Compound, System, Theory, Remark, Result
OH-terminated amorphous HfO2 (6.7 OH nm⁻²), "reaction [C5H9O2]* + HfCl4 → Cl* + [C5H9O2]HfCl3* at a full inhibitor layer of pivalic acid (bound by tBuCOOH + OH* → C5H9O2* + H2O; 3.3 per nm²), 1.19 nm² of surface per supercell", HSE06-D3(BJ)//r2SCAN+rVV10, not checked against measurements; one patch of a glass that a learned potential made, ΔEr for forming the adsorbed products from the non-interacting reactants -1.80 eV
clean (0001) surface of ruthenium, "reaction [C4H9S]* + AlEt3 → Et* + [C4H9S]AlEt2 (AlEt3 = triethylaluminium) at a full inhibitor layer of butanethiol (bound by BuSH → C4H9S* + ½ H2; 5.7 per nm²), 1.57 nm² of surface per supercell", optB88-vdW//r2SCAN+rVV10, "not checked against measurements; from a constrained structure, not a true saddle", apparent barrier (transition state vs. separated reactants) 2.91 eV; reaction barrier from the adsorbed state 3.61 eV
amorphous MoO3 with 4.1 OH/nm² (model of the native oxide on Mo), "reaction [C6H6N]* + Ru(tmm)(CO)3 → [C6H6N]Ru(tmm)(CO)2* + CO (Ru(tmm)(CO)3 = tricarbonyl(trimethylenemethane)ruthenium) at a full inhibitor layer of aniline (bound by aniline + OH* → C6H6N* + H2O; 2.7 per nm²), less one molecule per cell,, 1.46 nm² of surface per supercell", rev-vdW-DF2//r2SCAN+rVV10, not checked against measurements; one patch of a glass that a learned potential made, ΔEr for forming the adsorbed products from the non-interacting reactants 0.78 eV; energy of the separated products relative to the separated reactants 0.99 eV
bare TiN(100), "reaction W(CO)6 → W(CO)5* + CO* at a full inhibitor layer of aniline (bound by aniline → C6H6N* + ½ H2; 4.5 per nm²), 1.78 nm² cell", r2SCAN+rVV10, an unconfirmed saddle, Bader net atomic charge of the reacting Ti at the saddle point 1.88 e; Bader net atomic charge of the reacting W at the saddle point 1.58 e; Bader net atomic charge of the reacting C at the saddle point 1.14 e
amorphous SiO2 with 4.1 Si-CH3 per nm², "reaction Hf(NEtMe)4 → Hf(NEtMe)3* + NEtMe* (opening one of the surface's Si-O bonds; Hf(NEtMe)4 = tetrakis(ethylmethylamido)hafnium), 1.45 nm² cell, gas at 10 Pa", transition-state theory on r2SCAN+rVV10, this method missed its lab check on sticking probabilities; a lower path may exist; may include the release of crowding strain; one patch of a glass that a learned potential made; the saddle covers only part of the step; the slab may have a lower form, "log10 of the net rate per site in s⁻¹ at 150 °C, ignoring competing reactions -19.1; log10 of the net rate per site in s⁻¹ at 250 °C, ignoring competing reactions -17.0; log10 of the net rate per site in s⁻¹ at 350 °C, ignoring competing reactions -15.6; log10 of the net rate per site in s⁻¹ at 450 °C, ignoring competing reactions -15.0"
clean (110) surface of tungsten, "tetrakis(dimethylamido)hafnium adsorbed on a full inhibitor layer of FC6H4NH2 (bound by FC6H4NH2 → C6H5NF* + ½ H2; 2.7 per nm²), less one molecule per cell,, 1.48 nm² of surface per supercell", r2SCAN+rVV10, -, "closest Hf···N contact, Hf of the molecule to N of an inhibitor 2.60 angstrom; vertical distance of the precursor's Hf above the undisturbed layer's highest heavy atom 1.5 angstrom; q_Bader of the adsorbed molecule 0.07 e"
"amorphous Si3N4 with 4.3 NH2 and 4.3 NH per nm², carrying the product of N-H* + Ru(dmpd)2 → N-Ru(dmpd)* + Hdmpd", "reaction Ru(dmpd)* + H2 → RuH* + Hdmpd, 1.16 nm² of surface per supercell", optB88-vdW//r2SCAN+rVV10, not checked against measurements; a spin crossing wasn't calculated; its edge-sharing tetrahedra may be unusually reactive; one patch of a glass that a learned potential made; the precursor's own reaction is doubtful; the saddle covers only part of the step; the slab has a lower form, reaction barrier from the adsorbed state 0.60 eV; apparent barrier (transition state vs. separated reactants) 0.53 eV
clean (100) surface of copper, "tricarbonyl(trimethylenemethane)ruthenium adsorbed, 1.01 nm² of surface per supercell", optB88-vdW//r2SCAN+rVV10, not checked against measurements; the adsorbed molecule has a nearly broken bond, ΔE_ads for the molecularly adsorbed state (negative = stable) -1.36 eV
(0001) facet of wurtzite-type ZnO bearing 5.6 bridging hydroxyl (OH) groups per square nanometer, "MoCl5 adsorbed on a full inhibitor layer of (dimethylamino)trimethylsilane (bound by SiMe3(NMe2) + H* → SiC3H9* + C2H7N; 2.8 per nm²), 1.44 nm² of surface per supercell", optB88-vdW//r2SCAN+rVV10, not checked against measurements; the polar slab has an unscreened field, ΔE_ads for the molecularly adsorbed state (negative = stable) -0.61 eV
bare C54-TiSi2(001), "H2 adsorbed on a full inhibitor layer of bis(dimethylamino)dimethylsilane (bound by SiMe2(NMe2)2 → SiC4H12N* + C2H6N*; 1.3 per nm²), 1.57 nm² cell", optB88-vdW//r2SCAN+rVV10, r2SCAN+rVV10 missed its lab check on layers' densities and losses; the slab has a lower form, ΔE_ads for the molecularly adsorbed state (negative = stable) -0.25 eV
clean (111) surface of iridium, "reaction MoCl5 → MoCl4* + Cl* at a full inhibitor layer of aniline (bound by aniline → aniline*; 1.3 per nm²), less one molecule per cell,, 1.59 nm² of surface per supercell", r2SCAN+rVV10, -, Bader net atomic charge of the reacting Mo at the saddle point 1.62 e; Bader net atomic charge of the reacting Cl at the saddle point -0.45 e
clean (110) surface of molybdenum, "MoF6 adsorbed on a full inhibitor layer of trimethoxy(propyl)silane (bound by Si(nPr)(OMe)3 → SiC5H13O2* + CH2O* + ½ H2; 2.0 per nm²), less one molecule per cell,, surface cell area 1.54 nm², p = 10 Pa", transition-state theory on optB88-vdW//r2SCAN+rVV10, not checked against measurements; the reference layer relaxed to a lower form; with estimated vibrations, "log10(equilibrium coverage) of the molecularly adsorbed species at 400 °C, as a fraction of sites and with reactions neglected 0.0"
"OH-terminated disordered RuO2 layer on Ru(0001) at 3.8 OH/nm², modelling native ruthenium oxide", "H2O adsorbed on a full inhibitor layer of acetylacetone (enol) (bound by Hacac + OH* → C5H7O2* + H2O; 2.5 per nm²), 1.57 nm² of surface per supercell", transition-state theory on rev-vdW-DF2//r2SCAN+rVV10, r2SCAN+rVV10 missed its lab check on layers' densities and losses; its electronic state is in doubt; one patch of a glass that a learned potential made, Arrhenius desorption activation energy of the intact molecule at 250 °C 0.91 eV; decadic logarithm of the molecular desorption rate constant in s⁻¹ at 150 °C 6.2; decadic logarithm of the molecular desorption rate constant in s⁻¹ at 250 °C 8.3; decadic logarithm of the molecular desorption rate constant in s⁻¹ at 350 °C 9.7; decadic logarithm of the molecular desorption rate constant in s⁻¹ at 450 °C 10.7
clean (0001) surface of cobalt, "MoCl5 adsorbed on a full inhibitor layer of butanal (bound by butanal → C4H7O* + ½ H2; 6.1 per nm²), less one molecule per cell,, 1.47 nm² of surface per supercell", r2SCAN+rVV10, "it binds more strongly between the inhibitors; the adsorbed precursor is ionized, so this holds only at about one per cell; the inhibitors move aside, over an unknown barrier; the reference layer relaxed to a lower form", "closest Cl···H contact, Cl of the molecule to H of an inhibitor 2.61 angstrom; vertical distance of the precursor's Mo above the undisturbed layer's highest heavy atom 1.7 angstrom; q_Bader of the adsorbed molecule -0.68 e"
wurtzite CoO(0001) with 5.7 bridging OH per nm² (a model of native cobalt oxide), "reaction MoO2Cl2 → MoO2Cl* + Cl* at a full inhibitor layer of 3-hexyne (bound by hexyne + H* → C6H11*; 2.8 per nm²), less one molecule per cell,, 1.40 nm² of surface per supercell", HSE06-D3(BJ)//r2SCAN+rVV10, "not checked against measurements; a surface atom is drawn up, over an unknown barrier; the reference layer relaxed to a lower form", ΔEr for forming the adsorbed products from the non-interacting reactants -2.43 eV
"hydroxylated monoclinic ZrO2(-111), with 4.5 bridging OH per nm², carrying the product of Mo(C6H6)2 → Mo(C6H6)* + C6H6", "reaction Mo(C6H6)* + H2 → MoH(C6H6·H)*, 1.33 nm² of surface per supercell", r2SCAN+rVV10, a structure isn't fully relaxed; the precursor's own reaction is doubtful, d(H–C) of the new bond in the product 1.09 angstrom; d(Mo–H) of the new bond in the product 1.84 angstrom